According to transition-state theory with Eckart tunneling on PW6B95-D3(BJ)//ωB97X-D3(BJ), the insertion Ti(CH3)Cl3(g) + SiCl2(g) → Ti(SiCl2CH3)Cl3(g) (remark: the same calculation in ωB97M-V missed its lab check on rates; may be far slower at low pressure) has a log10 k_HPL at 100 °C (k in cm³/molecule/s) of -13.9, a log10 k_HPL at 200 °C (k in cm³/molecule/s) of -14.0, a log10 k_HPL at 300 °C (k in cm³/molecule/s) of -14.1 and a log10 k_HPL at 400 °C (k in cm³/molecule/s) of -14.2.

At the transition-state theory with Eckart tunneling on r²SCAN-D4//ωB97X-D3(BJ) level, the gas-phase reaction IrCl(CO)3 + H2O2 → Ir(OOH)(CO)3 + HCl (remark: the same calculation in ωB97M-V missed its lab check on rates) shows a log10 k_HPL at 100 °C (k in cm³/molecule/s) of -21.2, a log10 k_HPL at 200 °C (k in cm³/molecule/s) of -19.8, a log10 k_HPL at 300 °C (k in cm³/molecule/s) of -19.0 and a log10 k_HPL at 400 °C (k in cm³/molecule/s) of -18.3.

According to transition-state theory with Eckart tunneling on CCSD(T)//ωB97X-D3(BJ), gas-phase silyl group transfer between GeH4 and SiHCl3 producing GeH3SiCl3 and H2 (remark: not checked against measurements; its basis overbinds saddles with such heavy atoms, so the barrier is probably too low) has a log10 k_HPL at 100 °C (k in cm³/molecule/s) of -52.8, a log10 k_HPL at 200 °C (k in cm³/molecule/s) of -44.6, a log10 k_HPL at 300 °C (k in cm³/molecule/s) of -39.1 and a log10 k_HPL at 400 °C (k in cm³/molecule/s) of -35.2.

According to transition-state theory with Eckart tunneling on PW6B95-D3(BJ)//ωB97X-D3(BJ) (ωB97X-V for some structures), the insertion RuCl2(CO)3(g) + SiCl2(g) → Ru(SiCl3)Cl(CO)3(g) (remark: the same calculation in ωB97M-V missed its lab check on rates; in ωB97M-V at 300 °C it's limited by collisions, so only an upper bound; overstated, as the saddle lies below the reactants; may be far slower at low pressure) has a log10 k_HPL at 100 °C (k in cm³/molecule/s) of -9.6, a log10 k_HPL at 200 °C (k in cm³/molecule/s) of -9.5, a log10 k_HPL at 300 °C (k in cm³/molecule/s) of -9.5 and a log10 k_HPL at 400 °C (k in cm³/molecule/s) of -9.5.